Simulation summary

Si(111):H (1 H per top Si) after H → Cl exchange at 5.2 sites/nm², recoil ejection of Cl from the surface, kick along the outward normal to the Cl atom, which has 1 Cl-Si bond to the surface and is outermost, 1.15 nm² cell at 0 K, one trajectory after a recoil of 4.949 eV; r²SCAN molecular dynamics; PE gain (t = 10.27 fs): 0.98 eV; PE gain (t = 22.85 fs): 2.19 eV; PE gain (t = 38.25 fs): 3.18 eV; PE gain (t = 58.05 fs): 3.92 eV; PE gain (t = 84.45 fs): 4.24 eV
bare Pt(111) surface, one impact of a neutral 14.3 eV Xe atom, incident at 45° from the normal, on a line that passes 1.72 Å from Pt at the top and 1.99 Å from Pt at the top, slab at 0 K, depths below the host's highest atom, negative above it; r²SCAN molecular dynamics (remark: one trajectory, not a mean); PE gain (t = 299 fs): 2.34 eV
bare W(100), one impact of a neutral 8 eV He atom, incident along the normal, on a line that passes 1.16 Å from W at the top and 1.63 Å from W at the top, slab at 0 K, depths below the host's highest atom, negative above it; r²SCAN molecular dynamics (remark: one trajectory, not a mean); PE gain (t = 23.8 fs): 4.18 eV; PE gain (t = 28.3 fs): 1.53 eV; PE gain (t = 32.1 fs): 0.69 eV; PE gain (t = 35.7 fs): 0.33 eV; PE gain (t = 39.2 fs): 0.21 eV; PE gain (t = 42.7 fs): 0.19 eV
bare monoclinic HfO2(-111), one impact of a neutral 25 eV Ar atom, incident along the normal, aimed at a point 0.1 Å from the highest atom, which is O, on a line that passes 0.10 Å from O at the top and 1.82 Å from Hf 0.9 Å below the top, slab at 0 K, depths below the host's highest atom, negative above it; r²SCAN molecular dynamics (remark: one trajectory, not a mean); PE gain (t = 1.2 fs): -0.01 eV; PE gain (t = 7.1 fs): 0.15 eV; PE gain (t = 13.1 fs): 1.82 eV; PE gain (t = 19.7 fs): 8.66 eV; PE gain (t = 21.3 fs): 10.02 eV; PE gain (t = 35.2 fs): 14.41 eV
α-cristobalite SiO2(101) surface with 4.9 Cl atoms per nm², recoil ejection of Cl from the surface, kick along the outward normal to the Cl atom, which has 1 Cl-Si bond to the surface and is outermost, 1.63 nm² cell at 0 K, one trajectory after a recoil of 5.918 eV; r²SCAN molecular dynamics; PE gain (t = 9.56 fs): 1.21 eV; PE gain (t = 21.3 fs): 2.79 eV; PE gain (t = 36.59 fs): 4.02 eV; PE gain (t = 54.59 fs): 4.73 eV; PE gain (t = 84.59 fs): 5.29 eV
(0001) face of graphite, one impact of a neutral 42 eV Ar atom, incident along the normal, on a line that passes 0.70 Å from C at the top and 0.72 Å from C at the top, slab at 0 K, depths below the host's highest atom, negative above it; r²SCAN molecular dynamics (remark: one trajectory, not a mean); PE gain (t = 63.3 fs): 29.05 eV; PE gain (t = 84.9 fs): 18.85 eV; PE gain (t = 97.4 fs): 20.09 eV; PE gain (t = 108.5 fs): 21.29 eV; PE gain (t = 119.3 fs): 15.57 eV; PE gain (t = 130.5 fs): 18.00 eV